DFT results

MgB2TiO6 [R-3, no. 148], substitutional Bi on the Ti site (BiTi), 1 out of 4 / LAK / net spin moment of the cell 1 μB / largest spin moment on one atom 0.147 μB
Si3C5, sheet / DFT-PBE / electron affinity 3.45 eV
Sb4Se2STe3 [C2/m] / DFT-HSE06 (remark: doubtful: the step to a band edge, which was taken from another method's bands, may not hold here) / calculated band gap 0.00 eV
hcp Fe(10-10) surface [P63/mmc, no. 194], d_slab = 4.3 Å / DFT-PBE (remark: doubtful) / mean distance to the nearest neighbour 2.347 Å / distance between the film's outermost nuclei 2.550 Å / shortest distance between two atoms 2.347 Å